Formula	Symmetry	Case	Theory	Result
Bi2STeCl2	#156	+2% uniaxial strain along [0001]	r²SCAN+D3(BJ)-ATM	energy difference ΔE with respect to the unstrained lattice 0.636 meV atom⁻¹; uniaxial stress (+ tensile, − compressive) 0.327 GPa
TaMnIrAl intermetallic	#216	+1.5% uniaxial strain along [111]	MACE-MPA-0 (machine-learned potential)	energy difference ΔE with respect to the unstrained lattice 3.004 meV atom⁻¹; uniaxial stress (+ tensile, − compressive) 4.432 GPa
BaMgZrSe4 (barium magnesium zirconium selenide)	#125	+2.4% biaxial strain in the (001) plane, other dimensions held	PET-OMat-S (machine-learned potential)	energy difference ΔE with respect to the unstrained lattice 5.560 meV atom⁻¹; average in-plane stress (tensile positive) 1.062 GPa
Na2YBiTe3Se	Pm	-1% biaxial strain in the (010) plane	PBEsol	energy difference ΔE with respect to the unstrained lattice 1.220 meV atom⁻¹; average in-plane stress (tensile positive) -0.660 GPa
aluminum niobate	#65	+2% biaxial strain in the (100) plane	TM	energy difference ΔE with respect to the unstrained lattice 14.14 meV atom⁻¹; average in-plane stress (tensile positive) 10.90 GPa
chalcostibite copper antimony disulfide	-	-1.2% biaxial strain in the (100) plane	r2SCAN	energy difference ΔE with respect to the unstrained lattice 2.148 meV atom⁻¹; average in-plane stress (tensile positive) -1.407 GPa
palmierite-type Ba3Nb2O8	-	-3% biaxial strain in the (10-10) plane	r2SCAN	energy difference ΔE with respect to the unstrained lattice 15.40 meV atom⁻¹; average in-plane stress (tensile positive) -4.805 GPa
Ga2S2Te	Cc	+1.5% uniaxial strain along [100]	r2SCAN	energy difference ΔE with respect to the unstrained lattice 0.889 meV atom⁻¹; uniaxial stress (+ tensile, − compressive) 0.717 GPa
KAg2SbSe4	#121	+1% biaxial strain in the (100) plane, other dimensions held	r2SCAN	energy difference ΔE with respect to the unstrained lattice 1.028 meV atom⁻¹; average in-plane stress (tensile positive) 0.588 GPa
InGa2P2As	#119	+3.6% biaxial strain in the (001) plane	PET-OMat-S (machine-learned potential)	energy difference ΔE with respect to the unstrained lattice 17.60 meV atom⁻¹; average in-plane stress (tensile positive) 3.234 GPa
lithium hexahydridoplatinate(IV)	#225	+1.2% biaxial strain in the (001) plane	r2SCAN	energy difference ΔE with respect to the unstrained lattice 0.515 meV atom⁻¹; average in-plane stress (tensile positive) 0.811 GPa
8H-zinc sulfide	-	+1.6% biaxial strain in the (11-20) plane, other dimensions held	PBEsol	energy difference ΔE with respect to the unstrained lattice 5.444 meV atom⁻¹; average in-plane stress (tensile positive) 2.748 GPa